Calculated properties

crystal; method; remark; result
Fm-3m VH2(111) on 6H SiC(10-10); r2SCAN+rVV10; this method failed a lab check: work of separation; work per unit area to separate the interface into two free surfaces 2.66 J/m²
Au(001) on Ta2C(01−12) (anti-CdI2 structure); r2SCAN+rVV10; -; "reversible work per unit area to separate the interface into two free surfaces 3.52 J/m²; effective work of adhesion min(W_sep, 2γ_metal) 2.79 J/m²; Young–Dupré contact angle 0 deg; vertical distance across the interface 1.72 angstrom"